Task: estimate the rev-vdW-DF2 result for trigonal intermetallic MnFe₂Co₂ (P3m1, No. 156) (remark: doubtful).
Answer: DOS within ~0.4 eV of EF 1.476 states/eV per atom, spin polarization near the Fermi level -24.96 % and maximum local spin moment 2.445 Bohr magnetons

Task: estimate the GGA-PBEsol result for a Mg(Ta) center in trigonal tantalum silicide TaSi₂ (P3₁12, No. 151) (1 of 9 replaced).
Answer: DOS within ~0.4 eV of EF 0.282 states/eV per atom

Q: What does optB88-vdW give for an In(Ti) center in D022 TiAl₃ (1 of 16 replaced)?
A: The DOS within ~0.4 eV of EF is 0.458 states/eV per atom.

Task: estimate the GGA-PBEsol result for cubic intermetallic YAuAgAl (110) (F4̄3m, No. 216) (film thickness 9.5 Å).
Answer: E_vac − EF 3.74 eV